Within r2SCAN+rVV10, TlBiZn2Cl8 [R-3] is found to have a ⟨q_Bader⟩(Tl) of 0.82 e, a ⟨q_Bader⟩(Bi) of 1.79 e, a ⟨q_Bader⟩(Zn) of 1.17 e and a ⟨q_Bader⟩(Cl) of -0.62 e. Sc5Ge3 [P6_3/mcm] was studied in r2SCAN meta-GGA, where its bulk resistivity times mean free path along the axis where the product is largest equals 40.1 ×10⁻¹⁶ Ω m². Within r2SCAN meta-GGA, SmZnSn [P6_3/mmc] is found to have an absorption cross section per particle volume (C_abs/V) for a small sphere immersed in water, 400 to 700 nm of 13 μm²/μm³ and an absorption cross section per particle volume (C_abs/V) for a small sphere immersed in water, 700 to 1350 nm of 3.1 μm²/μm³. Within r2SCAN+U shifted to the HSE06 gap, Fe2(OH)3Cl [P21/c] is found to have a long-wavelength refractive index of 1.74, an electronic part of the relative permittivity (εel) of 3.04, a refractive index n (λ = 589 nm) of 1.77, a long-wavelength refractive-index anisotropy of 0.013, a Δn at 589 nm of 0.014 and an Abbe no. of 37. BaAgPdF6 [P1] was studied in r2SCAN meta-GGA, where its conduction-band effective mass equals 5.40 m_e. Within r2SCAN meta-GGA, ScMnFeSi2 [I-4m2] is found to have a mean atoms-in-molecules (AIM) basin volume for Sc of 10.9 Å³, a mean atoms-in-molecules (AIM) basin volume for Mn of 12.4 Å³, a mean atoms-in-molecules (AIM) basin volume for Fe of 13.2 Å³ and a mean atoms-in-molecules (AIM) basin volume for Si of 17.6 Å³. Within r2SCAN meta-GGA, Mg2Zr2CuAgAu2 [P-4m2] is found to have a L* of 76, an a* value of -3, a colour coordinate b* of 10 and a chroma C* of 11. Rb3CuHg2F9 [C2/m] was studied in r2SCAN+U, where its energy above the convex hull equals 7 meV atom⁻¹, its crystal density equals 5.86 g/cm³ and its formation energy per atom including spin-orbit coupling equals -2.245 eV atom⁻¹.